At the r²SCAN level, orthorhombic N<sub>5</sub>Nb<sub>2</sub>Ta [Cmc2<sub>1</sub>] (remark: doubtful: it includes the strain energy of another functional's geometry) shows an energy of mixing from Ta3N5 and Nb3N5 in the Cmcm structure of 2.204 meV/atom.
At the r²SCAN level, monoclinic N<sub>10</sub>Nb<sub>5</sub>Ta [Cm] (remark: doubtful: it includes the strain energy of another functional's geometry) shows an energy of mixing from Ta3N5 and Nb3N5 in the Cmcm structure of 1.100 meV/atom.